First-principles data

When a H(O) center (4-fold site) in ferroelectric orthorhombic hafnium dioxide (1 out of 16) is calculated with r2SCAN meta-GGA, the lattice parameter a is 5.246 angstrom, the unit-cell parameter b is 5.044 angstrom, the lattice parameter c is 5.026 angstrom, the mean distance between the dopant and its 4 nearest neighbours is 2.214 angstrom and the change in average atomic volume is -0.424 %.
We ran r2SCAN meta-GGA on Mo2Ru3Co2 [P3m1] and found that its lattice parameter a is 2.710 angstrom and its lattice parameter c is 29.74 angstrom.
When an In(Ge) center in Ag2GeSiTe4 [Fmm2] (1 out of 4) is calculated with r2SCAN meta-GGA, the lattice parameter a is 8.401 angstrom, the unit-cell parameter b is 9.815 angstrom, the lattice parameter c is 12.07 angstrom, the mean distance between the dopant and its 4 nearest neighbours is 2.962 angstrom and the change in average atomic volume is 1.052 %.
We ran DFT (PBEsol) on a (100) film of WIr3 (about 9 Å thick ({0001} on the underlying hexagonal axes)) and found that its lattice parameter a is 4.789 angstrom, its unit-cell parameter b is 5.501 angstrom, its average nearest-neighbor distance is 2.617 angstrom and its out-of-plane distance between the outermost atoms is 6.534 angstrom.